r2SCAN run on Cu2PdHf2 in P4/mbm, #127, (1 0 0) slab, slab thickness = 10.2 Å finished: nearest-neighbor distance averaged over all atoms = 2.565 angstrom, slab thickness between the outermost nuclei = 8.754 angstrom, shortest nearest-neighbor distance = 2.425 angstrom
HSE06 run on orthorhombic FeLuO3 in Pnma, #62, (1 0 0) slab, slab thickness = 11.0 Å finished: nearest-neighbor distance averaged over all atoms = 2.002 angstrom, slab thickness between the outermost nuclei = 9.987 angstrom, shortest nearest-neighbor distance = 1.878 angstrom